Calculated properties

When a Si atom (bonded to 4 O at 1.60 to 1.64 Å; 7.7 Å from the defect's centre; 4.8 Å into the amorphous SiO2 from the other interface) at interstitial H (charge +1; 1.3 Å into the amorphous SiO2 from the interface) in a stack of layer of (001)-oriented m-HfO2 with an amorphous SiO2 underlayer is calculated with HSE06 hybrid DFT (remark: one small model of the interface), the ground-state IAO charge of Si is 1.84 e.
We ran HSE06 hybrid DFT on a Si atom (bonded to 3 C at 1.90 to 1.91 Å and 1 Si at 2.59 Å; 2.8 Å from the defect's centre; 0.5 Å into the 4H-SiC from the interface at the Si face (0001) of 4H-SiC) at an O vacancy with added 2 H (charge +2; 1.2 Å into the amorphous SiO2 from the interface at the Si face (0001) of 4H-SiC) in a stack of SiO2 on polar 4H-SiC surfaces (remark: one small model of the interface; the passivant doesn't stay bonded at the defect) and found that its ground-state IAO charge of Si is 0.78 e.
We ran HSE06 hybrid DFT on a Si atom (bonded to 2 O at 1.63 Å and 2 Si at 2.32 to 2.36 Å; bonded to the added O; 1.1 Å into the Si from the interface) at a regular Si-Si bond with added O (charge 0; 0.9 Å into the Si from the interface) in a stack of Si4O5N2 on Si(001) (remark: one small model of the interface) and found that its ground-state IAO charge of Si is 1.06 e.